First-principles data

Q: What does PBEsol give for ordered Mg₀.₅Hg₀.₅S (#8) (remark: doubtful)?
A: The ⟨ε_∞⟩ is 6.381 and the static refractive index n(0) averaged over directions is 2.526.

Task: estimate the optB88-vdW result for LaNRhSi (#129).
Answer: ΔE_f -1.34 eV per atom

Q: What does BLYP give for Ag₂CdGeSe₂Te₂ (#5) (under uniaxial strain of +1% in the [010] direction)?
A: The volume per atom is 32.5 A^3/atom.

Q: What does r2SCAN give for calcium monotelluride (#194)?
A: The calculated minimum direct energy gap is 2.378 eV.

Task: estimate the PBEsol result for AgAl₃Y₄ (#47).
Answer: ΔE_f -0.41 eV per atom

Task: estimate the r2SCAN+D3(BJ)+SOC result for W3Mo3Al2 (Pmm2).
Answer: N(E) within ~0.2 eV of E_F 0.414 states/eV per atom

Q: What does PBEsol give for Cs₂Hg₃Pb₂S₈ (#2) (remark: doubtful)?
A: The ⟨ε_∞⟩ is 7.464 and the static refractive index n(0) averaged over directions is 2.732.

Task: estimate the PET-OMAD-S (machine-learned potential) result for CuGaPt₂ (#139).
Answer: ΔE_f -0.50 eV per atom

Task: estimate the LDA result for OTiZr₃ (#221).
Answer: volume per atom 16.8 A^3/atom

Task: estimate the MACE-MPA-0 (machine-learned potential) result for HKTe (#11) (remark: without LO-TO splitting).
Answer: ω_max(Γ) 2079 cm-1

Q: What does BLYP give for Si4GePt3 (R3) (remark: doubtful: it includes the strain energy of another functional's geometry)?
A: The ΔE_f is -0.04 eV per atom.

Q: What does MACE-MPA-0 (machine-learned potential) give for In₄O₈Sn (#12) (under uniaxial strain of -1.6% in the [001] direction)?
A: The volume per atom is 15.0 A^3/atom.